Relaxed structures from a DFT study of a free-standing 0.59 nm diameter [111] nanowire of Mo3Si (Pm-3n); 16 atoms per repeat

They can include metastable forms, forms that only their symmetry keeps from distorting, and reference structures, such as a clean host or a free molecule. Many lattices were held, and may come from another functional.

A wire (12 Mo and 4 Si atoms), relaxed in PBEsol:
16
Lattice="8.4682 0 0 0 16.7 0 0 -8.35 14.4626" pbc="T F F"
Mo 3.251 3.583 4.884
Si 1.285 4.945 5.434
Si 5.477 4.785 5.52
Mo 7.527 5.895 6.209
Mo 4.94 2.567 6.303
Mo 7.913 3.196 6.252
Mo 1.966 2.838 6.873
Mo 3.357 4.993 7.075
Mo 5.049 6.712 7.41
Mo 0.706 5.242 7.848
Mo 6.629 1.846 7.892
Mo 6.522 4.449 8.018
Si 4.402 2.998 8.615
Si 0.126 3.003 8.797
Mo 2.353 4.149 9.232
Mo 4.831 5.598 9.339

A wire (12 Mo and 4 Si atoms), relaxed in r2SCAN:
16
Lattice="8.4682 0 0 0 16.7 0 0 -8.35 14.4626" pbc="T F F"
Mo 3.248 3.579 4.868
Si 1.309 4.974 5.443
Si 5.487 4.765 5.496
Mo 7.923 3.187 6.237
Mo 7.525 5.887 6.194
Mo 4.94 2.546 6.291
Mo 1.957 2.82 6.873
Mo 3.377 4.995 7.078
Mo 5.035 6.747 7.428
Mo 6.631 1.83 7.896
Mo 0.706 5.261 7.858
Mo 6.503 4.452 8.018
Si 4.393 2.967 8.61
Si 0.102 3.026 8.818
Mo 2.354 4.133 9.232
Mo 4.845 5.632 9.36
